{"compound": "YInSe3", "space_group": "P21/m", "method": "r2SCAN+rVV10", "heat of formation [eV per atom]": -1.4}
{"compound": "BeN3NpSr", "space_group": "#11", "method": "r2SCAN shifted to the HSE06 gap", "refractive index at 32° from [001] at a wavelength of 589 nm": 2.26, "refractive index n at 47° from [100] (λ = 589 nm)": 2.73, "refractive index along the b axis at 589 nm": 2.85}
{"compound": "H12K2N6Zr", "space_group": "#167", "method": "r²SCAN", "electron density-of-states effective mass [m₀]": 1.2, "300 K effective density of conduction-band states N_C [per cm³]": 3.2e+19, "energy of the next conduction band above the lowest one [eV]": 0.01, "hole effective mass [m₀]": 2.1, "density of states effective mass of holes [m₀]": 2.2, "VB effective density of states at room temperature [per cm³]": 8.1e+19}
{"compound": "F5KN2O2S", "space_group": "#11", "method": "r2SCAN+rVV10", "minimum N–O interatomic distance [Å]": 1.25, "d_NN(N–N) [Å]": 1.32, "minimum S–F interatomic distance [Å]": 1.59, "minimum K–O interatomic distance [Å]": 2.74}
{"compound": "CoO8Re2", "space_group": "#164", "method": "r2SCAN+U+rVV10", "depth of the other spin channel's band edge below the valence band maximum [eV]": 0.71, "onset of opposite-spin states above the bottom of the conduction band [eV]": 0.35}
{"compound": "Br6H8P2Ti", "space_group": "#164", "method": "r2SCAN with spin–orbit coupling", "hole-band spin splitting [meV]": 0.00, "valence-band spin-splitting coefficient α [eV Å]": 0.00, "spin splitting of the conduction band [meV]": 0.00, "linear spin-splitting coefficient of the conduction band [eV Å]": 0.00}
{"compound": "O6ScV2", "space_group": "#8", "method": "r2SCAN+U shifted to the HSE06 gap", "long-wavelength limit of the optical refractive index n_∞": 2.11, "high-frequency dielectric constant ε_∞": 4.46, "RI at 589 nm": 2.30, "birefringence Δn at long wavelengths": 0.062, "birefringence (λ = 589 nm)": 0.118, "energy at which direct absorption first reaches 1 per micrometre [eV]": 2.05}
{"compound": "AlSiZr4", "space_group": "#124", "method": "r²SCAN", "number of electrons in occupied 4d states per Zr atom": 3.1, "occupied Zr 4d band centre relative to E_F [eV]": -1.18, "number of electrons in occupied 3p states per Al atom": 2.4, "occupied Al 3p band centre relative to E_F [eV]": -1.93, "number of electrons in occupied 3p states per Si atom": 3.0, "occupied Si 3p band centre relative to E_F [eV]": -2.73}